Calculated properties

rutile tin dioxide (space group P42/mnm, #136), Zn(Sn)–H(i), charge -1, C1 symmetry, local vibrational mode: the highest of 2, mainly a stretch of O-H
functional: DFT (r2SCAN)
remark: rough, as the stretch pulls hard on its neighbours
ω_harm: 3410 cm^-1
harmonic LVM frequency ω after D-for-H substitution at the defect: 2483 cm^-1
harmonic vibrational frequency with ¹⁸O substituted for ¹⁶O at an O site 0.98 Å from the defect H atom: 3399 cm^-1

h-boron nitride (space group P63/mmc, #194), C(B)–V(B), at the measured lattice, charge -2, C1 symmetry, local vibrational mode: the only one, mainly a stretch of N-C
functional: hybrid DFT (HSE06)
ω_harm: 1668 cm^-1

α-cristobalite SiO2(101) with 4.9 single silanols per nm², band of the bend of OH bonded to Si (the higher in wavenumber of 2 such; one mode per cell) at the reacting site after the step O-H* + Hf(MeCp)2Me(OMe) → O-Hf(MeCp)Me(OMe)* + MeCpH, 1.6 nm² cell
functional: rev-vdW-DF2
remark: such values missed their lab check in r2SCAN+rVV10; the product may have lower forms
harmonic vibrational wavenumber ν̃: 1065 cm^-1

bare Ru(0001), band of the antisymmetric C-H stretch of CH2 bonded to C and Zn (mixed with the antisymmetric C-H stretch of CH3 bonded to C; one mode per cell) at the reacting site before the step ZnEt* → Zn* + Et* (earlier: ZnEt2 dissociates at its bond to Et), 1.0 nm² cell
functional: DFT (PBEsol)
remark: such values missed their lab check in r2SCAN+rVV10
harmonic vibrational wavenumber ν̃: 3015 cm^-1

2H-molybdenum disulfide (space group P63/mmc, #194), C(S)–C(S), 2H polytype, at the measured lattice, charge -1, D3h symmetry, local vibrational mode: the 2nd highest of 5, shared by the defect's C and C, 2-fold degenerate
functional: hybrid DFT (HSE06)
ω_harm: 704 cm^-1

bare Cu(111) surface, band of the Mo-Cl stretch of Cl bonded to Mo (one mode per cell) at the reacting site after the step MoO2Cl2 → MoO2Cl* + Cl*, 0.9 nm² cell
functional: r2SCAN+rVV10
remark: such values missed their lab check in r2SCAN+rVV10; the product may have lower forms
harmonic vibrational wavenumber ν̃: 420 cm^-1

Si(100)-(2×1) surface made up of H–Si–Si–NH2 dimers with all NH2 groups on one side of the row, band of the N-C stretch of CH3 bonded to N (mixed with the C-C stretch of CH3 bonded to C; N-C stretch of CH2 bonded to C and N; 2 modes per cell) at the reacting site after the step N-H* + Hf(NEtMe)4 → N-Hf(NEtMe)3* + HNEtMe, 1.2 nm² cell
functional: rev-vdW-DF2
remark: the product may have lower forms
intensity-weighted harmonic frequency ΣI_iω_i/ΣI_i: 974 cm^-1

β-Si3N4(0001) with 6.0 NH2 and 6.0 NH per nm², band of the Si-N stretch of NH2 bonded to Si (mixed with the antisymmetric Si-N stretch of NH bonded to two Si; 3 modes per cell) at the reacting site after the step N-H* + N-Hf(NH2)3* → (N)2Hf(NH2)2* + NH3 (earlier: HfCl4 binds at N-H and loses Cl as HCl, then NH3 replaces the grafted group's Cl with NH2, releasing HCl (three times)), 1.5 nm² cell
functional: DFT (PBEsol)
remark: such values missed their lab check in r2SCAN+rVV10; the product may have lower forms; less sure, as it couples to atoms that were held
intensity-weighted harmonic frequency ΣI_iω_i/ΣI_i: 839 cm^-1

alpha-gallium nitride, P(N)–V(N), charge -1, Cs symmetry, local vibrational mode: the 3rd highest of 3, in a phonon gap
functional: PBEsol at r2SCAN's lattice
remark: its lab check passed, but had no case like this
ω_harm: 423 cm^-1

cubic boron arsenide, C(As)–C(As), charge 0, Cs symmetry, local vibrational mode: the highest of 12 found about its light atoms, mainly a stretch of B-C
functional: PBEsol at r2SCAN's lattice
remark: the structure may be metastable in r2SCAN; further local modes may be missing
harmonic wavenumber for a supercell of 64 lattice sites with single-k-point sampling: 915 cm^-1

hydroxylated (-111) surface of monoclinic HfO2 with 2.3 terminal OH/nm² and 2.3 bridging OH/nm², band of the Hf-F stretch of F bonded to Hf and Mo (3 modes per cell) at the reacting site after the step O-H* + MoF6 → O-MoF5* + HF, 1.3 nm² cell
functional: DFT (PBEsol)
remark: such values missed their lab check in r2SCAN+rVV10; other bonds also changed, which the equation doesn't show; the product may have lower forms; less sure, as it couples to atoms that were held
intensity-weighted harmonic frequency ΣI_iω_i/ΣI_i: 458 cm^-1

AlN(10-10) slab with a single H adsorbed on every top-layer N and a single OH on every top-layer Al, gain peak (mostly the O-H stretch of weakly hydrogen-bonded OH bonded to Al and Mo) in the infrared difference spectrum (after less before, reacting groups only, field normal to the surface, 20 cm-1 line width) of the step O-H* + MoO2Cl2 → O-MoO2Cl* + HCl, 0.9 nm² cell
functional: r2SCAN+rVV10
remark: the product may have lower forms
harmonic vibrational wavenumber ν̃: 3695 cm^-1

diamond-cubic Ge (space group Fd-3m), As on Ge's site next to N on Ge's site, at the measured lattice, charge 0, C3v symmetry, local vibrational mode: the only one, 2-fold degenerate
functional: DFT (PBEsol)
harmonic wavenumber for a supercell of 64 lattice sites with single-k-point sampling: 572 cm^-1

hydroxyl-covered (0001) face of alpha-Al2O3 with 15.3 bridged OH groups/nm², band of the bend of OH bonded to two Al (2 modes per cell) at the reacting site before the step O-H* + O-Hf(OH)3* → (O)2Hf(OH)2* + H2O (earlier: HfCl4 binds at O-H and loses Cl as HCl, then H2O replaces the grafted group's Cl with OH, releasing HCl (three times)), 1.4 nm² cell
functional: r2SCAN+rVV10
remark: such values missed their lab check in r2SCAN+rVV10
intensity-weighted harmonic frequency ΣI_iω_i/ΣI_i: 986 cm^-1
harmonic wavenumber ν̃ of the deuterated analogue (D instead of H): 743 cm^-1

amorphous InGaZnO4 slab bearing 6.9 OH per square nanometer of surface, band of the O-H stretch of OH bonded to Ga (one mode per cell) at the reacting site after the step O-SiH3* + H2O → O-SiH2(OH)* + H2 (earlier: SiH3(NiPr2) binds at O-H and loses NiPr2 as HNiPr2), 1.2 nm² cell
functional: r2SCAN+rVV10
remark: such values missed their lab check in r2SCAN+rVV10; one small patch, and a learned potential made the glass; the product may have lower forms
harmonic vibrational wavenumber ν̃: 3800 cm^-1
Morse-estimated fundamental ν01: 3614 cm^-1
harmonic wavenumber ν̃ of the deuterated analogue (D instead of H): 2766 cm^-1

ZB indium phosphide, C(P)–Se(P), charge 0, Cs symmetry, local vibrational mode: the 2nd highest of 3
functional: RPBE at r2SCAN's lattice
harmonic wavenumber for a supercell of 64 lattice sites with single-k-point sampling: 532 cm^-1